trigonal ordered Cd0.5Zn0.5Se0.5S0.5 (P3m1, trigonal) by r²SCAN+rVV10 → E_f -0.79 eV/atom
tetragonal LaPtAl3 (I4mm, tetragonal) by r²SCAN, for the best-conducting or the mean polarisation (remark: above a zero of ε1 at 1.28 eV that is too damped to count) → ħω_p of the lowest plasmon (most conductive polarisation or polarisation average) 13.47 eV
V2Mo2O11 (Pmn21) by r²SCAN+U → E_f -2.06 eV/atom
Zn4GeO6 (P3) by HSE06 → V/N 13.3 A^3/atom
tetragonal ZnBe2N2 (I4/mmm, tetragonal) by r²SCANh → theoretical minimum direct energy gap 3.93 eV, crystallographic density Dx 3.69 g/cm^3, E_compound − E_competing phases 38 meV per atom
rhombohedral Sc3Te2Se (R-3m, rhombohedral), (10-10) surface by r²SCAN → surface energy γ 0.79 J/m^2
PtHfS4 (R-3m) by r²SCAN+rVV10 → V/N 21.2 A^3/atom
ZrTaNb4Sn2 (P-4m2) by r²SCAN → E_f -0.18 eV/atom
hexagonal VSe (P6_3/mmc, hexagonal) by r²SCAN → highest zone-centre vibrational wavenumber excluding the longitudinal-optical (LO) shift 258 cm-1, fraction of the total IR intensity in the strongest line 53 %, maximum IR mode intensity 108 km/mol per formula unit, summed intensity of all IR-active modes per unit volume 5.57 km/mol per Å³
tetragonal Mo5Si2As (I4/mcm, tetragonal), (110) surface by r²SCAN → WF 4.84 eV
monoclinic Ag3In8Ga (C2, monoclinic), (120) surface by r²SCAN → surface energy γ 0.59 J/m^2
orthorhombic LuScAl2O6 (Pmc2_1, orthorhombic) by HSE06 → theoretical Eg 6.39 eV
tetragonal Cd2SnP2Se (I-4m2, tetragonal) by r²SCAN → E_f -0.35 eV/atom
chalcopyrite ZnSnN2 (I-42d) by r²SCAN+rVV10 → E_f -0.14 eV/atom
cubic ordered W0.75Mo0.25 (Pm-3n, cubic) by r²SCAN+rVV10 → crystallographic density Dx 16.84 g/cm^3, E_compound − E_competing phases 135 meV per atom, E_coh per atom 7.67 eV/atom, density of states at the Fermi energy 0.34 per eV per atom
trigonal Fe2BeSi3 (P-3m1, trigonal) by r²SCAN → total magnetic moment per atom 0.00 μB/atom